formula	case	theory	remark	result
amorphous In-Ga oxide (In:Ga = 1:5)	O atom (bonded to 1 In and 2 Ga; 3.26 Å from the defect) at interstitial H (charge -1; as a hydroxyl; nearest metals Ga at 2.6 Å, In at 2.7 Å, Ga at 2.8 Å, Ga at 2.9 Å and Ga at 3.2 Å)	r²SCAN	not checked against measurements; a learned potential made the glass; metals trap two of the electrons, and in HSE06 such forms are almost never as stable as charge +1; includes a lasting rearrangement of the glass; without the cell's charged background, about 0.2 eV higher per unit of positive charge; with the core hole its sign may differ	initial-state O 1s binding-energy shift (relative to its element's mean in the defect-free film) -0.71 eV; initial-state O 1s binding-energy shift (relative to the same atom without the defect) -0.05 eV
MgO	boron substitutional on magnesium next to an aluminum substitutional on magnesium, most stable geometry for each charge state	r²SCAN	not checked against measurements	relaxation volume (charge +2, Fermi level at the valence band top) 0.1 Å³; relaxation volume (charge +2, Fermi level at the conduction band bottom) 19.7 Å³; slope of the formation energy with tensile biaxial strain in the (001) plane (charge +2, Fermi level at the valence band top, minimum over orientations) -7 meV/%; slope of the formation energy with tensile biaxial strain in the (001) plane (charge +2, Fermi level at the valence band top, maximum over orientations) 11 meV/%; slope of the formation energy with tensile strain under uniaxial stress along [110] (charge +2, Fermi level at the valence band top, minimum over orientations) -29 meV/%; slope of the formation energy with tensile strain under uniaxial stress along [110] (charge +2, Fermi level at the valence band top, maximum over orientations) 39 meV/%
α-In<sub>2</sub>Se<sub>3</sub>-type single layer of AlGaSe<sub>2</sub>Te whose five atomic planes run Se, Al, Te, Ga, Se from the bottom up	relaxed from a polar seed structure with metal-anion tetrahedra below and octahedra above	HSE06 on r²SCAN+rVV10 geometries	not checked against measurements; the polar form is unstable; another form is lower than the polar one	valence band maximum relative to the vacuum above (at Γ) -5.486 eV; conduction band minimum relative to the vacuum above (at M) -5.010 eV
α-cristobalite SiO<sub>2</sub>(101) with a single-silanol density of 4.9 nm⁻²	gain peak (mostly the O-H stretch of OH bonded to Hf; the 3rd highest in wavenumber of 3 such) in the infrared difference spectrum (after less before, reacting groups only, field normal to the surface, 20 cm-1 line width) of the step O-Hf(C5H5)(OH)2* + H2O → O-Hf(OH)3* + CpH (earlier: HfCp(NMe2)3 binds at O-H and loses NMe2 as HNMe2, then H2O replaces the grafted group's NMe2 with OH, releasing HNMe2 (twice)), A<sub>cell</sub> = 1.6 nm²	r²SCAN+rVV10	such values missed their lab check in r2SCAN+rVV10; the product may have lower forms	harmonic wavenumber 3814 cm-1
gas-phase dissociative ionization e⁻ + NbPhCl4 → NbCl4 + Ph⁺ + 2 e⁻	-	B2GP-PLYP-D3(BJ)//ωB97X-D3(BJ)	not checked against measurements	thermochemical threshold energy at 0 K 10.53 eV
O on Se's site beside O on Se's site in the same plane in free-standing monolayer 2H-MoSe2	-	rev-vdW-DF2	a lower bound, as the guest's own compounds aren't counted; not checked against measurements	formation energy when neutral (Mo-rich, with O from O2 gas) -5.07 eV; formation energy when neutral (Se-rich, with O from O2 gas) -3.22 eV
ZnO	sodium substitutional on zinc next to an aluminum substitutional on zinc, charge 0, C1 symmetry, local vibrational mode: the 3rd highest of 7	r²SCAN	-	share of the mode's kinetic energy (on the defect's Al) 0.36; share of the mode's kinetic energy (on an O 1.79 Å from the defect's Al, the higher in share of 2 such) 0.26; share of the mode's kinetic energy (on an O 1.80 Å from the defect's Al) 0.25; share of the mode's kinetic energy (on an O 1.79 Å from the defect's Al, the lower in share of 2 such) 0.04; angle of the motion from the c axis (for the defect's Al) 28 degrees
cleavage by aqueous HF of the Ge–N bond in a GeF<sub>3</sub>-NH<sub>2</sub> cluster modeling the oxidized surface of germanium nitride	plus 3 explicit H2O, etchant conc. 1 M, proceeding associatively	ωB97M-V/SMD//B3LYP-D4	this method missed its lab check	Gibbs energy of the reactant complex relative to the separated reactants (25 °C) 30.8 kJ/mol; Gibbs energy of the first intermediate relative to the separated reactants (adduct, 25 °C) -21.5 kJ/mol; Gibbs energy of the second transition state relative to the separated reactants (2 H transfers, 25 °C) -18.4 kJ/mol; Gibbs energy of the second intermediate relative to the separated reactants (adduct, 25 °C) -48.5 kJ/mol; Gibbs energy of the third transition state relative to the separated reactants (Ge-O forms, 25 °C) -40.7 kJ/mol; Gibbs energy of the third intermediate relative to the separated reactants (adduct, 25 °C) -100.8 kJ/mol